{"compound": "interstitial H near the interface of Al2O3 on In-terminated InAs(001)", "system": "4.5 Å into the amorphous Al2O3 from interface 2, the lower cation-terminated (001) face of InAs against Al2O3, bonded to 1 O at charge +1, bonded to 2 Al at charge -1", "method": "r²SCAN", "remark": "one site in one model; one charge is only metastable; includes a wider rearrangement of the stack; not converged with the cell's size; its depth differs with its charge; the same calculation in HSE06 missed its lab check", "ε(+1/-1) − E_VBM, InAs [eV]": 1.58}